DFT results

r2SCAN+rVV10 gives a supported Bi_5 cluster on bare GaAs(110) (without surface reaction) (remark: this method missed its lab check; the flat form isn't level) a ΔE(upright or heaped − flat-lying) of -0.07 eV.
r2SCAN+rVV10 predicts that the band of the rock of CH2 bonded to C and N (mixed with the rock of CH2 bonded to two C; bend of OH bonded to Si; the higher in wavenumber of 2 such; one mode per cell) at the reacting site after the step O-H* + SiMe3(NC4H8) → O-SiMe2(NC4H8)* + CH4 on a-SiO2 surface at a coverage of 4.1 OH/nm² (1.5 nm² supercell) (remark: such values missed their lab check in r2SCAN+rVV10; one small patch, and a learned potential made the glass; the product may have lower forms) has a harmonic frequency ω of 1148 cm-1.
r²SCAN gives O on C's site next to Sn on C's site in C (Fd-3m) (charge -2, C1 but nearly Cs symmetry, local vibrational mode: the only one found about its light atoms, mainly a stretch of C-O) a change in harmonic vibrational frequency upon ¹⁸O labeling of the ¹⁶O atom of the defect of -45.5 cm-1 and a ¹²C→¹³C isotope shift of the harmonic frequency for one C atom 1.26 Å from the defect's O of -29.8 cm-1.
ωB97M-V//ωB97X-D3(BJ) predicts that the gas-phase ligand-exchange reaction NiCl2 + Al(C2H5)3 → Ni(C2H5)Cl + Al(C2H5)2Cl (remark: not checked against measurements) has a heat of reaction ΔH at 298 K of -27.5 kJ/mol, a ΔrG(100 °C, 1 bar) of -27.7 kJ/mol, a ΔrG(200 °C, 1 bar) of -28.6 kJ/mol, a ΔrG(300 °C, 1 bar) of -29.6 kJ/mol and a ΔrG(400 °C, 1 bar) of -30.6 kJ/mol.